Calculated properties

With HSE06, we obtain for an aluminum-on-zinc substitution in Ba2ZnSb2 (Ibam, orthorhombic) a (1+/0) defect level above the top of the valence band of 0.77 eV and a (1+/0) defect level below the bottom of the conduction band of 0.03 eV.